PdOsLu₂ (space group P4/mmm) by r2SCAN => lightness (L*) 77, redness (a*) -1, b* coordinate in CIELAB colour space 5, CIE 1976 a,b chroma 5
Bi2PuO6 (space group Immm) by r2SCAN => saturation magnetization 0.22 T, spin polarisation P(E_F) 30 %
C₁₄H₁₇N₃S (space group P1̄) by r²SCAN+rVV10 shifted to the HSE06 gap => principal refractive index at 589 nm (29° from a) 1.61, n at 589 nm along the indicatrix axis 48° from the crystallographic c axis 2.00, n at 589 nm along the indicatrix axis 59° from the crystallographic c axis 3.48
AlFe₃Mn (space group P2₁/c) by r2SCAN => elastic constant C46 -35.6 GPa